Computed values

The (010) facet of CoFe in Cmmm, orthorhombic (11.9 Å film) was studied in MEAM (force field), where its surface energy per unit area equals 2.22 J/m^2.
The (110) facet of CsCl-type TiOs (6.5 Å film) was studied in GGA-PBE (remark: doubtful: it includes the strain energy of another functional's geometry), where its surface energy per unit area equals 2.90 J/m^2.
Within DFT-LDA, the (001) surface of rock-salt RbBr in Fm-3m (17.0 Å film) is found to have a surface energy per unit area of 0.19 J/m^2.
Within r2SCAN meta-GGA, the (010) facet of HfTiSi4 in Amm2, orthorhombic (3.6 Å film) (remark: doubtful: it includes the strain energy of another functional's geometry) is found to have a surface energy per unit area of 2.13 J/m^2.